DFT results

HSE06-D3(BJ)//r2SCAN+rVV10 gives the etch step (*Ge)GeH(OH)2 + HF(g) + H2O(g) → *GeH + GeHF(OH)2(g) + H2O(g) (HF breaking the last Ge-Ge back bond, with H2O as the proton's relay) on Ge(111) with a single hydrogen atom chemisorbed on each first-layer germanium atom (simulation box with 1.25 nm² in-plane area) (remark: r2SCAN+rVV10 missed its lab check on barriers) a ΔE‡ relative to the adsorbed reactants of 1.80 eV, a relative TS energy (separated reactants = 0) of 0.69 eV, a reverse activation energy relative to the adsorbed products of 1.16 eV and an effective barrier (largest energy rise from an earlier to a later state along the pathway, including desorption) of 1.80 eV.

PBEsol + defect scattering theory predicts that the O$_{\mathrm{i}}$-V$_{\mathrm{W}}$ complex in Al$_5$W (space group P6$_3$22, No. 182) (remark: not checked against measurements; only the initial slope, as a whole at.% may add far less) has a Δρ$_0$,avg/c in the dilute limit of 119 μΩ cm per at.%.

DFT-r2SCAN predicts that a Si vacancy near the interface of nitrided SiO2 on the polar faces of 4H-SiC (0.6 Å into the 4H-SiC from interface 1, the Si face, (0001), of 4H-SiC against nitrided SiO2, at a site bonded to 3 C + 1 N) (remark: one site in one model; the defect moves or rebonds away from this site; the same calculation in HSE06 missed its lab check) has a trap energy E$_T$ − E$_V$ for the +2/+1 transition, with E$_V$ of 4H-SiC of 0.90 eV, a trap energy E$_T$ − E$_V$ for the +1/0 transition, with E$_V$ of 4H-SiC of 1.45 eV and a trap energy E$_T$ − E$_V$ for the 0/-2 transition, with E$_V$ of 4H-SiC of 1.49 eV.

harmonic transition-state theory on r2SCAN+rVV10//rev-vdW-DF2 predicts that the reaction Cu(acac)2* → Cu(acac)* + acac* on the Al-terminated θ-CuAl$_2$(001) surface predosed with 2.7 CH$_3$CH(CH$_2$)CH$_3$ per nm² (1.83 nm² cell, acac: acetylacetonate) (remark: the same calculation in rev-vdW-DF2 missed its lab check on clean surfaces' barriers; the surface itself rearranges; the layer rearranges into a higher form than its reference, and a lower one may exist; the search may have missed a lower arrangement of the layer; may be too fast, as any rise to the separated fragments isn't counted) has a log10 γ (reaction probability per gas-phase collision with the surface, no blocking by the layer, 300 °C) of 0.0.